{"formula": "gas-phase electron-impact dissociative ionization e + SbH2Cl → SbH2⁺ + Cl + 2e", "xc": "PBE0-D3(BJ)//ωB97X-D3(BJ)", "remark": "not checked against measurements", "reaction threshold energy from thermochemistry at 0 K [eV]": 11.94}